DFT-r2SCAN predicts that AlN [Fm-3m] (-0.75% uniaxial strain along [001]) has an electron effective mass of 0.40 m0. DFT (LDA) gives rhombohedral KNbO3 [R3m] (-1.5% biaxial strain in the (11-20) plane) an electron effective mass of 0.41 m0.